Simulation summary

Compound  Space group  Functional  Computed band gap [eV]
CdZn2O3  P63mc  r²SCAN+D4  0.5